DFT results

Crystal & System & Theory & Remark & Result \\
\hline
substitutional nitrogen impurity (N_O) in amorphous In-Ga-Zn-O of composition In:Ga:Zn = 4:2:3 & E$_{F}$ at CBM, vs. ½N$_{2}$ and ½O$_{2}$, original O-site coordination: 1 Zn (1.94 Å) + 3 In (2.12, 2.24, 2.28 Å) & hybrid DFT (HSE06) & a learned potential made the glass; not checked against measurements, and a related check on crystals missed; one site in one model & defect formation energy E^f[X^q] for q = +1 5.45 eV; defect formation energy E^f[X^q] for q = -1 3.85 eV \\
tetragonal ZrO$_{2}$ & Li$_{Zr}$ center & DFT (r2SCAN) & the spin is unsure & N$_{unpaired}$ (q = +2) 1; N$_{unpaired}$ (q = -1) 0.0; N$_{unpaired}$ (q = -3) 0.0; Li site-projected magnetic moment inside the PAW augmentation sphere, defect charge +2 0.00 μ_B \\